1. Sr4PdGa3 (Pmm2): DFT (r2SCAN) (remark: metallic, and in good metals electrons carry most of the heat) bulk over shear modulus 1.94, longitudinal sound speed 3.52 km/s, transverse sound speed 1.95 km/s, mean sound speed 2.17 km/s, Debye temperature 207 K, minimum lattice thermal conductivity 0.42 W/(m K)
2. TiAu4Zn (C2/m): DFT (r2SCAN) (remark: metallic, and in good metals electrons carry most of the heat) bulk over shear modulus 4.20, longitudinal sound speed 3.62 km/s, transverse sound speed 1.54 km/s, mean sound speed 1.74 km/s, Debye temperature 203 K, minimum lattice thermal conductivity 0.57 W/(m K)
3. manganese bismuth selenide (Fd-3m): r2SCAN+rVV10 bulk over shear modulus 3.55, longitudinal sound speed 3.43 km/s, transverse sound speed 1.55 km/s, mean sound speed 1.75 km/s, Debye temperature 170 K, minimum lattice thermal conductivity 0.39 W/(m K)
4. BiCrS2 (R-3m): DFT (r2SCAN) (remark: metallic, and in good metals electrons carry most of the heat) bulk over shear modulus 3.07, longitudinal sound speed 4.24 km/s, transverse sound speed 2.02 km/s, mean sound speed 2.27 km/s, Debye temperature 242 K, minimum lattice thermal conductivity 0.59 W/(m K)
5. Sr4Zn3Al (Pmm2): DFT (r2SCAN) (remark: metallic, and in good metals electrons carry most of the heat) bulk over shear modulus 2.19, longitudinal sound speed 3.46 km/s, transverse sound speed 1.84 km/s, mean sound speed 2.06 km/s, Debye temperature 193 K, minimum lattice thermal conductivity 0.40 W/(m K)
6. La5B4N9 (Pbcm): DFT (r2SCAN) bulk over shear modulus 1.97, longitudinal sound speed 6.09 km/s, transverse sound speed 3.35 km/s, mean sound speed 3.73 km/s, Debye temperature 470 K, minimum lattice thermal conductivity 1.3 W/(m K)
7. Sc5BS4 (I4/m): DFT (r2SCAN) (remark: metallic, and in good metals electrons carry most of the heat) bulk over shear modulus 1.37, longitudinal sound speed 7.58 km/s, transverse sound speed 4.61 km/s, mean sound speed 5.09 km/s, Debye temperature 586 K, minimum lattice thermal conductivity 1.4 W/(m K)
8. Zr10Bi7 (P-31m): DFT (r2SCAN) (remark: metallic, and in good metals electrons carry most of the heat) bulk over shear modulus 2.39, longitudinal sound speed 4.07 km/s, transverse sound speed 2.11 km/s, mean sound speed 2.36 km/s, Debye temperature 244 K, minimum lattice thermal conductivity 0.56 W/(m K)